Computed values

crystal & symmetry & case & theory & remark & result & observed \\
\hline
Y2Te3 & No. 70 & at T = 300 K & r2SCAN+rVV10 & - & lattice thermal conductivity within one 100 nm grain (a) 1.5 W/(m K); lattice thermal conductivity within one 100 nm grain (b) 1.8 W/(m K); lattice thermal conductivity within one 100 nm grain (c) 1.5 W/(m K) & - \\
ErAsTe & Pnma & at 300 K & r2SCAN & - & frequency below which heat is carried in 100 nm grains (50%) 64 cm-1; frequency below which heat is carried in 100 nm grains (90%) 121 cm-1 & - \\
zinc-blende MgSe & F-43m & electrons & r2SCAN with spin–orbit coupling & - & Seebeck coefficient at 600 K (doping 1e+18 per cm³) -388 μV/K; Seebeck coefficient at 600 K (doping 1e+19 per cm³) -200 μV/K; Seebeck coefficient at 600 K (doping 1e+20 per cm³) -69 μV/K & - \\
BaAgAuS2 & No. 67 & - & r2SCAN & without LO-TO splitting & highest zone-center phonon 342 cm⁻¹ & - \\
Er6CoBr10 & No. 2 & at T = 300 K & r2SCAN+rVV10 & - & frequency below which heat is carried (50%) 24 cm-1; frequency below which heat is carried (90%) 62 cm-1 & - \\
CdV2(P2O7)2 & No. 2 & at T = 600 K & r2SCAN+U & - & cubic forces at classical thermal displacements percent of harmonic 18; four phonon percent of heat carrying phonons scattering 23; tunnelling percent of conductivity 47 & - \\
Al4Sb3As & P-43m & at 600 K & r2SCAN+rVV10 & - & cubic forces at classical thermal displacements percent of harmonic 23; four phonon percent of heat carrying phonons scattering 28; tunnelling percent of conductivity 1 & - \\
CsGdZnSe3 & Cmcm & - & r2SCAN+rVV10 & - & energy above hull 0.0 meV/atom; cohesive energy 4.12 eV/atom; density 5.46 g/cm³ & density 5.439 g/cm³ (orthorhombic, 153 K, X-ray density from lattice parameters) \\